DD-PBE0 on HSE06 geometries gives Ru incorporated on the In sublattice in bixbyite In₂O₃ (space group Ia3̄, no. 206) (charge +2, spin 3/2, on the In site with 6 O at a mean 2.18 Å, about S6 symmetry, nucleus: Ru with 6 O at 1.96 to 1.97 Å, part of the defect and with the most spin) (remark: transition-metal guests' couplings missed their lab check; the orbital term is left out, and may be large) an isotropic ¹⁰¹Ru hyperfine coupling a of 66.8 MHz and an axial ¹⁰¹Ru hyperfine coupling b (A∥ = a + 2b) of -1.39 MHz.